Simulation summary

smithsonite (ZnCO3) [R-3c], -0.8% biaxial strain in the (0001) plane | GGA-PBEsol | lowest optical-branch frequency at the BZ center (negative for an imaginary mode): 148.7 cm⁻¹ | average high-frequency dielectric constant: 3.510 | directionally averaged long-wavelength refractive index: 1.873 | optical anisotropy Δn (ne − no): -0.244; vs experiment: unstrained ZnCO3 (R-3c): refractive index = 1.7; unstrained ZnCO3 (smithsonite, R-3c): size of the birefringence = 0.228 (at 589 nm)
TiWO5 [I4mm], on the lattice of SnWO5 | r²SCAN | computed energy gap: 1.02 eV
Hf2CaSrO6 [Fm-3m] | MACE-MPA-0 (machine-learned potential) | Voigt–Reuss–Hill shear modulus: 94.28 GPa | aggregate Young's modulus Y (VRH): 238.1 GPa | elastic stiffness coefficient c11: 341.5 GPa | elastic stiffness coefficient c12: 80.24 GPa | elastic stiffness coefficient c44: 75.62 GPa | Poisson's ratio νH in the Hill approximation: 0.263
SnGe2SiO8 [Imm2] | GGA-PBEsol | ΔHf: -1.94 eV atom⁻¹
TiCuRbN2 [P-4m2], +0.8% (110) biaxial strain | GGA-PBEsol | strain energy per atom: 1.096 meV atom⁻¹ | average in-plane normal stress (+ tensile, − compressive): 1.449 GPa
Pb2CGe [Pmn21] | PET-OMAD-S (machine-learned potential) (remark: without LO-TO splitting) | maximum zone-center phonon frequency (no LO-TO splitting): 469 cm⁻¹
VTiO4 [I-4m2], starting from the F222 structure | GGA-PBE | magnetic moment per atom: 0.17 μB per atom
AlB3N4 [R3m] | GGA-PBE | ε(0): 8.7
Bi2CoHf6 [P-62m], +3% (0001) biaxial strain | PET-OMAD-S (machine-learned potential) | volume: 21.3 Å3/atom
AlTlCu [Fmmm] | r2SCAN+rVV10 | DOS within ~0.2 eV of EF: 0.359 states/eV per atom
Be3ZnO3Se [Pm], +1.5% uniaxial strain along [100], other dimensions held | HSE06@PBE | computed minimum direct band gap: 1.152 eV
ordered Sn0.5Ge0.5S, isolated sheet | MS2 | VBM depth below vacuum: 4.87 eV
In3AlPAs3 [Pm], at a pressure of 6 GPa | GW (G₀W₀@PBEsol) | computed minimum direct band gap: 1.161 eV
Ti2ScYO7 [C2] | GGA-PBE (remark: doubtful) | electron effective mass: 3.66 m_e
FeCu4Li2O4 [P42/nmc] | PBE+U | maximum spin magnetic moment on a single atom: 3.700 Bohr magnetons
CoMnPr [Ima2] | GGA-PBE | longest Mn–X distance (X = first-shell neighbor): 2.587 Å